Computed values

crystal; system; method; remark; mean cation–O bond length for 4-coordinate O on the negatively polarized surface [Å]; mean atoms-in-molecules (AIM) charge per O atom bonded to 4 cations at the negative (P−) polar face [e]
unsupported 5-cation-layer (111) slab cleaved from ferroelectric o-ZrO2 (Pca21); polar along c, each face carrying 2 NH in place of 2 O per 46 Å²; r2SCAN+rVV10; not checked against measurements; 2.18; -1.34